As3Bi2TeY6 (space group C2/m) / r²SCAN+rVV10 / imaginary part of the interband dielectric function at 0.5 eV 1.1 / imaginary part of the interband dielectric function at 0.75 eV 0.84 / imaginary part of the interband dielectric function at 1 eV 3.0 / imaginary part of the interband dielectric function at 1.25 eV 6.4 / imaginary part of the interband dielectric function at 1.5 eV 8.4 / imaginary part of the interband dielectric function at 2 eV 9.2
Ca2IrPd3Sn4 (space group P-4m2) / DFT (r2SCAN) / imaginary part of the interband dielectric function at 3 eV 5.5 / imaginary part of the interband dielectric function at 5 eV 6.7
La2Pd8P (space group Amm2) / DFT (r2SCAN) / imaginary part of the interband dielectric function at 3 eV 12 / imaginary part of the interband dielectric function at 5 eV 6.9
HfMgTi (space group Cmcm) / DFT (r2SCAN) / imaginary part of the interband dielectric function at 0.5 eV 37 / imaginary part of the interband dielectric function at 0.75 eV 38 / imaginary part of the interband dielectric function at 1 eV 37 / imaginary part of the interband dielectric function at 1.25 eV 37 / imaginary part of the interband dielectric function at 1.5 eV 41 / imaginary part of the interband dielectric function at 2 eV 30
Ag5F2 (space group C2/m) / DFT (r2SCAN) / imaginary part of the interband dielectric function at 0.5 eV 1.3 / imaginary part of the interband dielectric function at 0.75 eV 1.3 / imaginary part of the interband dielectric function at 1 eV 12 / imaginary part of the interband dielectric function at 1.25 eV 8.8 / imaginary part of the interband dielectric function at 1.5 eV 4.4 / imaginary part of the interband dielectric function at 2 eV 6.4
AsBaO6Te (space group P312) / DFT (r2SCAN) / imaginary part of the interband dielectric function at 0.5 eV 0.00 / imaginary part of the interband dielectric function at 0.75 eV 0.00 / imaginary part of the interband dielectric function at 1 eV 0.00 / imaginary part of the interband dielectric function at 1.25 eV 0.00 / imaginary part of the interband dielectric function at 1.5 eV 0.00 / imaginary part of the interband dielectric function at 2 eV 0.00
Au4LaMg2Y (space group R-3m) / DFT (r2SCAN) / imaginary part of the interband dielectric function at 0.5 eV 58 / imaginary part of the interband dielectric function at 0.75 eV 29 / imaginary part of the interband dielectric function at 1 eV 22 / imaginary part of the interband dielectric function at 1.25 eV 17 / imaginary part of the interband dielectric function at 1.5 eV 18 / imaginary part of the interband dielectric function at 2 eV 10
BaIn2Pd2 (space group I4/mmm) / DFT (r2SCAN) / imaginary part of the interband dielectric function at 3 eV 6.5 / imaginary part of the interband dielectric function at 5 eV 4.4
TaMnCoRu (space group F-43m) / DFT (r2SCAN) / imaginary part of the interband dielectric function at 0.5 eV 56 / imaginary part of the interband dielectric function at 0.75 eV 36 / imaginary part of the interband dielectric function at 1 eV 31 / imaginary part of the interband dielectric function at 1.25 eV 21 / imaginary part of the interband dielectric function at 1.5 eV 22 / imaginary part of the interband dielectric function at 2 eV 28
CaCuMg (space group P21/c) / DFT (r2SCAN) / imaginary part of the interband dielectric function at 3 eV 3.7 / imaginary part of the interband dielectric function at 5 eV 3.2
AlO8Pt3 (space group R-3m) / r²SCAN+rVV10 / imaginary part of the interband dielectric function at 0.5 eV 9.8 / imaginary part of the interband dielectric function at 0.75 eV 2.8 / imaginary part of the interband dielectric function at 1 eV 2.0 / imaginary part of the interband dielectric function at 1.25 eV 2.3 / imaginary part of the interband dielectric function at 1.5 eV 2.8 / imaginary part of the interband dielectric function at 2 eV 0.62
HfPd6Pt5 (space group Immm) / DFT (r2SCAN) / imaginary part of the interband dielectric function at 0.5 eV 130 / imaginary part of the interband dielectric function at 0.75 eV 82 / imaginary part of the interband dielectric function at 1 eV 63 / imaginary part of the interband dielectric function at 1.25 eV 46 / imaginary part of the interband dielectric function at 1.5 eV 36 / imaginary part of the interband dielectric function at 2 eV 23